Computed values

Pr5Si2O8(SeO3)3F (P-1) by r2SCAN meta-GGA -> ΔH_f -2.8 eV per atom
C14H8S4 (P2/c) by r2SCAN+rVV10 -> ΔH_f 0.1 eV per atom
MoCo2Pt (I-4m2) by r2SCAN meta-GGA -> ΔH_f -0.1 eV per atom
TaRuZn (Cmcm) by r2SCAN meta-GGA -> ΔH_f -0.3 eV per atom
Li4Fe5Sb3O16 (Cm) by r2SCAN+U -> ΔH_f -1.8 eV per atom
C12H14N2O5 (P-1) by r2SCAN+rVV10 -> ΔH_f -0.3 eV per atom
Sr2NdCu2NbO8 (I4/mcm) by r2SCAN+U -> ΔH_f -2.7 eV per atom
Ni5Pt6Ga (Immm) by r2SCAN meta-GGA -> ΔH_f -0.2 eV per atom
Cs2VO(P2O7) (Pnma) by r2SCAN+U -> ΔH_f -2.6 eV per atom
MnCoPt6 (C2/m) by r2SCAN meta-GGA -> ΔH_f -0.3 eV per atom
CaHgF6 (R-3) by r2SCAN meta-GGA -> ΔH_f -2.2 eV per atom
RbIO3 (R3m) by r2SCAN meta-GGA -> ΔH_f -1.0 eV per atom
Ca2SnIrO6 (P2_1/c) by r2SCAN meta-GGA -> ΔH_f -2.1 eV per atom
Ta5CuS (F-43m) by r2SCAN meta-GGA -> ΔH_f -0.3 eV per atom
EuY2Se3 (P-3m1) by r2SCAN+rVV10 -> ΔH_f -2.2 eV per atom
Ra2HgO2I2 (C2/m) by r2SCAN+rVV10 -> ΔH_f -2.0 eV per atom
V2WMn (P4/mmm) by r2SCAN meta-GGA -> ΔH_f -0.1 eV per atom
Sc2MnNiGa4 (Amm2) by r2SCAN meta-GGA -> ΔH_f -0.6 eV per atom
C7H8N2OS (P2_1/c) by r2SCAN+rVV10 -> ΔH_f -0.1 eV per atom
Y2RhIrGa (Imm2) by r2SCAN meta-GGA -> ΔH_f -0.9 eV per atom
SrAg2SiTe4 (I222) by r2SCAN+rVV10 -> ΔH_f -0.6 eV per atom
La8AgAu2 (C2/m) by r2SCAN meta-GGA -> ΔH_f -0.4 eV per atom
SrPtSn2Ge (I4mm) by r2SCAN meta-GGA -> ΔH_f -0.7 eV per atom
BaYPdSe3 (P2_1/m) by r2SCAN+rVV10 -> ΔH_f -1.8 eV per atom
CaNi2O4 (C2/m) by r2SCAN+U -> ΔH_f -1.6 eV per atom
CeBr3Cl (Imma) by r2SCAN+rVV10 -> ΔH_f -1.8 eV per atom
Tl3CrU3S8 (R-3m) by r2SCAN+rVV10 -> ΔH_f -1.3 eV per atom
Ag3InBr2F6 (C2/m) by r2SCAN meta-GGA -> ΔH_f -1.5 eV per atom
Hg2GeI6 (C2/m) by r2SCAN+rVV10 -> ΔH_f -0.3 eV per atom
AgAu5Zn4 (P4/mmm) by r2SCAN meta-GGA -> ΔH_f -0.2 eV per atom
ordered W0.5Mo0.5Ge2 (P4/mmm) by r2SCAN meta-GGA -> ΔH_f 0.0 eV per atom
Mg4Pd2Ga5 (P2/m) by r2SCAN meta-GGA -> ΔH_f -0.3 eV per atom